Simulation summary

amorphous Al2O3 with 7.2 OH/nm², reaction [C6H6N]* + WOCl4 → Cl* + [C6H6N]WOCl3 at a full inhibitor layer of aniline (bound by aniline + OH* → C6H6N* + H2O; 4.5 per nm²), in-plane cell area 1.11 nm², pressure of the gas 10 Pa by transition-state theory on HSE06-D3(BJ)//r2SCAN+rVV10 (remark: not checked against measurements; from a constrained structure, not a true saddle; one patch of a glass that a learned potential made; the constraint may raise the top; the slab has a lower form; with estimated vibrations) -> log10 of the reaction probability per surface collision at 400 °C -15.5
amorphous SiO2 with 4.1 OH/nm², reaction [C4H9O3P]H* + Ru(EtCp)(dmpd) → [C4H9O3P]Ru(EtCp)* + Hdmpd (Ru(EtCp)(dmpd) = (2,4-dimethylpentadienyl)(ethylcyclopentadienyl)ruthenium) at a full inhibitor layer of butylphosphonic acid (bound by BuPO3H2 + OH* → PC4H10O3* + H2O; 3.4 per nm²), in-plane cell area 1.45 nm², pressure of the gas 10 Pa by transition-state theory on r2SCAN+rVV10 (remark: not checked against measurements; a higher saddle may lie on the way; an unconfirmed saddle; one patch of a glass that a learned potential made; the slab has a lower form; with estimated vibrations) -> log10 of the reaction probability per surface collision at 250 °C -13.4
wz-CoO(0001) with 5.7 bridging OH nm⁻², as a model of the native oxide on cobalt, reaction O-H* + HfCp(NMe2)3 → O-Hf(C5H5)(NMe2)2* + HNMe2 (HfCp(NMe2)3 = (cyclopentadienyl)tris(dimethylamido)hafnium), in-plane cell area 1.40 nm², pressure of the gas 10 Pa by transition-state theory on optB88-vdW//r2SCAN+rVV10 (remark: r2SCAN+rVV10 missed its lab check on sticking probabilities; an upper limit; no saddle was found; this method nearly closes the oxide's gap) -> log10 of the reaction probability per surface collision at 250 °C 0.0
disordered RuO2 layer on Ru(0001), with 3.8 OH per nm² (a model of ruthenium's native oxide), reaction [C6H6N]* + MoCl5 → Cl* + [C6H6N]MoCl4 at a full inhibitor layer of aniline (bound by aniline + OH* → C6H6N* + H2O; 3.8 per nm²), 1.57 nm² cell, gas at 10 Pa by transition-state theory on optB88-vdW//r2SCAN+rVV10 (remark: not checked against measurements; a structure isn't fully relaxed; from a constrained structure, not a true saddle; its electronic state is in doubt; one patch of a glass that a learned potential made; with estimated vibrations) -> log10 of the reaction probability per surface collision at 400 °C -7.1